DFT results

At the r²SCAN+rVV10//rev-vdW-DF2 level, the reaction of adsorbed RhCl(CO)2 with adsorbed Si to give adsorbed Rh(CO)2 and adsorbed SiCl on Rh(211) pre-covered with 3.7 Si atoms per nm² (slab area 1.07 × 10⁻¹⁴ cm² per cell) (remark: the same calculation in rev-vdW-DF2 missed its lab check on clean surfaces' barriers; a bond is so stretched that an adsorbate may be little more than its pieces; a ligand is bound by another atom than usual; an adsorbed state may be short-lived; it may split as it lands; the slab's lower magnetic state isn't used) shows an ETS − EIS, with the reactants adsorbed separately as the initial state of 0.95 eV.
At the rev-vdW-DF2 level, the reaction Cu(P(CH3)3)(Cp)* + H* → Cu(P(CH3)3)* + CpH* on Al/Cu-terminated η2-CuAl(001) (axes b < c < a) (remark: this method missed its lab check; the saddle is only one stage's, and another may be higher; DFT didn't follow the whole path) shows an ETS − EIS, with the reactants adsorbed separately as the initial state of 0.64 eV.
According to r²SCAN+rVV10//rev-vdW-DF2, the reaction Al(N(CH3)2)3* + ZrCpCl3* → Al(N(CH3)2)3Cl* + ZrCpCl2* on Al-terminated D023-ZrAl3(110) (remark: the same calculation in rev-vdW-DF2 missed its lab check) has an ETS − EIS, with the reactants adsorbed separately as the initial state of 1.21 eV.
According to rev-vdW-DF2, the CCHCHCHCC* + O* → CCCHCHCC* + OH* step on the (100) surface of Ir (remark: this method missed its lab check) has an ETS − EIS, with the reactants adsorbed separately as the initial state of 1.63 eV.
At the r²SCAN+rVV10//rev-vdW-DF2 level, the reaction NiCl2* + SiI3* → NiCl* + SiClI3* on Ni/Si-terminated NiSi(010) (axes b < a < c) (remark: the same calculation in rev-vdW-DF2 missed its lab check; an adsorbate has partly split; a reactant or product has no intact minimum; further bonds break past the saddle) shows an ETS − EIS, with the reactants adsorbed separately as the initial state of 0.28 eV.
At the rev-vdW-DF2 level, the reaction Hf(N(CH3)2)3(Cp)* + H* → Hf(N(CH3)2)3* + CpH* on Hf/N-terminated HfN(100) (remark: this method missed its lab check; the path may rise further; only an estimate, as no saddle converged) shows an ETS − EIS, with the reactants adsorbed separately as the initial state of 2.66 eV.
At the optB88-vdW//rev-vdW-DF2 level, the reaction RuCp2* + H* → Ru(Cp)* + CpH* on Ru(10-15) precovered with 11.8 H per nm² (slab area 1.69 × 10⁻¹⁴ cm² per cell) (remark: the same calculation in rev-vdW-DF2 missed its lab check on clean surfaces' barriers; an adsorbate's ring lies on the surface, and has nearly left its metal; the barrier may be far too high, as the path may not begin at the reactant's lowest pose; the barrier may be too low, as DFT didn't follow the whole path; DFT didn't follow the whole path) shows an ETS − EIS, with the reactants adsorbed separately as the initial state of 1.58 eV.
At the optB88-vdW//rev-vdW-DF2 level, the formation of C2H6* and Zn* from Zn(C2H5)* and H* on Pt(111) (remark: the same calculation in rev-vdW-DF2 missed its lab check) shows an ETS − EIS, with the reactants adsorbed separately as the initial state of 0.90 eV.
According to r²SCAN+rVV10//rev-vdW-DF2, the reaction NH3* + I* → NH2* + HI* on Al/Cu-terminated θ-CuAl2(101) (remark: the same calculation in rev-vdW-DF2 missed its lab check; only an estimate, as no saddle converged) has an ETS − EIS, with the reactants adsorbed separately as the initial state of 1.73 eV.
According to rev-vdW-DF2, the reaction Mo(N(CH3)2)4* + H* → Mo(N(CH3)2)3* + HN(CH3)2* on Mo/Si-terminated tetragonal MoSi2(110) (remark: this method missed its lab check; the saddle is only one stage's, and another may be higher; DFT didn't follow the whole path) has an ETS − EIS, with the reactants adsorbed separately as the initial state of 1.29 eV.
At the rev-vdW-DF2 level, the CH3OH* + I* → CH3O* + HI* step on the (111) surface of Mo (remark: this method missed its lab check; the top lies below the separated reactants or products) shows an ETS − EIS, with the reactants adsorbed separately as the initial state of 1.30 eV.
At the rev-vdW-DF2 level, the reaction RhF6* + H* → RhF5* + HF* on Si-terminated MnP-type RhSi(011) (axes b < a < c) precovered with 12.6 H per nm² (slab area 1.58 × 10⁻¹⁴ cm² per cell) (remark: this method missed its lab check on clean surfaces' barriers; it may split as it lands; the layer rearranges into a higher form than its reference, and a lower one may exist; only an estimate, as no saddle converged) shows an ETS − EIS, with the reactants adsorbed separately as the initial state of 1.40 eV.
According to optB88-vdW//rev-vdW-DF2, the elementary step ZrF4(ads) + H(ads) → ZrF3(ads) + HF(ads) on Si-terminated ZrSi2(021) with axes c < a < b (remark: the same calculation in rev-vdW-DF2 missed its lab check; the path's real top is probably higher; only an estimate, as no saddle converged) has an ETS − EIS, with the reactants adsorbed separately as the initial state of 2.05 eV.
At the r²SCAN+rVV10//rev-vdW-DF2 level, the reaction Cu(P(CH3)3)(Cp)* + O* → Cu(P(CH3)3)* + cyclo[CH(O)CHCHCHCH]* on Cu(111) (remark: the same calculation in rev-vdW-DF2 missed its lab check; only an estimate, as no saddle converged) shows an ETS − EIS, with the reactants adsorbed separately as the initial state of 0.61 eV.
At the optB88-vdW//rev-vdW-DF2 level, the surface reaction SiH4* + Cl* → SiH3* + HCl* on the Si-terminated Mo5Si3(110) surface (remark: the same calculation in rev-vdW-DF2 missed its lab check; only an estimate, as no saddle converged) shows an ETS − EIS, with the reactants adsorbed separately as the initial state of 2.13 eV.
At the optB88-vdW//rev-vdW-DF2 level, the reaction Ni(dmap)* + H* → Ni* + Hdmap* on Al-terminated Ni2Al3(10-11) (Hdmap: 1-dimethylamino-2-propanol, dmap: 1-dimethylamino-2-propoxide) (remark: the same calculation in rev-vdW-DF2 missed its lab check; the saddle is only one stage's, and another may be higher; DFT didn't follow the whole path) shows an ETS − EIS, with the reactants adsorbed separately as the initial state of 2.31 eV.
At the r²SCAN+rVV10//rev-vdW-DF2 level, TiCl4* + Al* → TiCl3* + AlCl* at the Al-terminated (110) facet of Al3Ti with 17.1 Al per nm² already preadsorbed (slab area 1.4 × 10⁻¹⁴ cm² per cell) (remark: the same calculation in rev-vdW-DF2 missed its lab check on clean surfaces' barriers; includes a transfer of charge that depends on the cell, and is probably overstated; the surface itself rearranges; the layer rearranges into a higher form than its reference, and a lower one may exist; the path may rise further; only an estimate, as no saddle converged) shows an ETS − EIS, with the reactants adsorbed separately as the initial state of 0.07 eV.
At the r²SCAN+rVV10//rev-vdW-DF2 level, the reaction HfF4* + Si* → HfF3* + SiF* on Si-terminated HfSi(210) (axes b < c < a) (remark: the same calculation in rev-vdW-DF2 missed its lab check; the saddle is only one stage's, and another may be higher; the barrier may be too low, as DFT didn't follow the whole path; DFT didn't follow the whole path) shows an ETS − EIS, with the reactants adsorbed separately as the initial state of 1.36 eV.
At the optB88-vdW//rev-vdW-DF2 level, the reaction Ti(N(CH3)2)2Cl2* + H* → Ti(N(CH3)2)Cl2* + HN(CH3)2* on Si-terminated C54-TiSi2(111) precovered with 13.9 H per nm² (1.36 nm² cell) (remark: the same calculation in rev-vdW-DF2 missed its lab check on clean surfaces' barriers; the surface itself rearranges; the layer rearranges into a higher form than its reference, and a lower one may exist; may include a further rebuilding of the surface; the barrier may be too low, as DFT didn't follow the whole path; DFT didn't follow the whole path) shows an ETS − EIS, with the reactants adsorbed separately as the initial state of 1.63 eV.
According to r²SCAN+rVV10//rev-vdW-DF2, SiH4* + F* → SiH3* + HF* on Si-terminated tetragonal WSi2(112) at a precoverage of 16.9 F/nm² (slab area 1.24 × 10⁻¹⁴ cm² per cell) (remark: the same calculation in rev-vdW-DF2 missed its lab check on clean surfaces' barriers; the surface itself rearranges; the layer rearranges into a lower form than its reference; the layer has a lower arrangement that the search missed; the layer rearranges into a higher form than its reference, and a lower one may exist; may include a further rebuilding of the surface) has an ETS − EIS, with the reactants adsorbed separately as the initial state of 2.42 eV.
At the RPBE//rev-vdW-DF2 level, the H2O* + Cl* → HCl* + OH* step on the (110) surface of RuAl with mixed Al/Ru termination shows an ETS − EIS, with the reactants adsorbed separately as the initial state of 1.06 eV.
At the optB88-vdW//rev-vdW-DF2 level, the reaction IrCl(CO)3* + H* → Ir(CO)3* + HCl* on Si-terminated IrSi(011) (axes b < a < c) precovered with 10.2 H per nm² (slab area 1.57 × 10⁻¹⁴ cm² per cell) (remark: the same calculation in rev-vdW-DF2 missed its lab check on clean surfaces' barriers; the layer rearranges into a higher form than its reference, and a lower one may exist; only an estimate, as no saddle converged) shows an ETS − EIS, with the reactants adsorbed separately as the initial state of 1.51 eV and an ETS(covered) − ETS(clean), both relative to the gas phase of 1.33 eV.
At the optB88-vdW//rev-vdW-DF2 level, the reaction Ti(CH3)Cl3* + H* → Ti(CH3)Cl2* + HCl* on Al-terminated γ-TiAl(110) precovered with 8.8 H per nm² (slab area 1.37 × 10⁻¹⁴ cm² per cell) (remark: the same calculation in rev-vdW-DF2 missed its lab check on clean surfaces' barriers; only an estimate, as no saddle converged) shows an ETS − EIS, with the reactants adsorbed separately as the initial state of 2.18 eV and an ETS(covered) − ETS(clean), both relative to the gas phase of 0.04 eV.
At the optB88-vdW//rev-vdW-DF2 level, MoCl5* + Si* → MoCl4* + SiCl* at the Si-terminated (110) facet of Mo3Si with 8.9 Si per nm² already preadsorbed (slab area 1.35 × 10⁻¹⁴ cm² per cell) (remark: the same calculation in rev-vdW-DF2 missed its lab check on clean surfaces' barriers; it may split as it lands) shows an ETS − EIS, with the reactants adsorbed separately as the initial state of 0.68 eV.